Calculations on the Y2Pd2Pb(100) surface (P4/mbm) (11.6 Å film) with DFT (r2SCAN) yield a work function Φ of 3.0 eV.
With DFT (PBEsol), we obtain for Ta2WCo9 (R-3m) a DOS within ~0.4 eV of EF of 0.929 states/eV per atom.
With DFT (PBE), we obtain for V_O⁰ (site 3 of 4) in LuScSi2O7 (C2) (33-atom cell, from the pure elements) an E_f of 5.4 eV.
Measurements on Zr (α (hcp), P63/mmc) find a mean surface energy of 1.9 J/m². With DFT (r2SCAN), we obtain for the (0001) surface of alpha-Zr (P63/mmc) (15.5 Å film) (remark: doubtful: it includes the strain energy of another functional's geometry) a surface energy per unit area of 1.8 J m⁻².
Calculations on Pb2LaPO6 (Fm-3m) with revPBE yield a formation energy of -1.7 eV atom⁻¹.
With PET-OMAD-S (machine-learned potential), we obtain for In2Ga3PAs4 (R3m) a formation energy of -0.3 eV atom⁻¹.
With DFT (PBE), we obtain for InGaAl2P3N (Pm) (remark: doubtful: the gap is so narrow that the bands may be crossed or inverted) a theoretical energy gap of 0.1 eV.
Calculations on V_Si⁰ (next to 3 Mo, 5 Si and 2 W) in ordered W0.5Mo0.5Si2 (Cmmm) (48-atom cell) with DFT (PBE) yield a DOS within ~0.4 eV of EF of 0.245 states/eV per atom.
Calculations on the (001) surface of MnCu5 (P2/m) (19.0 Å film) with SevenNet-0 (machine-learned potential) yield a surface energy per unit area of 1.0 J m⁻².
With DFT (PBE), we obtain for a 2D sheet of Y3BiO4Cl4 (remark: doubtful: it includes the strain energy of another functional's geometry) an alloy formation energy referenced to the corresponding BiOCl and YOCl sheets of 12.11 meV/atom.
Calculations on the In2GaAs3(100) surface (I-4m2) (8.4 Å film) with DFT (PBEsol) yield a surface energy per unit area of 0.6 J m⁻².
With rVV10, we obtain for Pb substituting for Ga in Ga2S2Te (I41md) (1 in 12) a total magnetization of the cell of 0.991 μB and a largest atomic spin magnetic moment of 0.219 μB.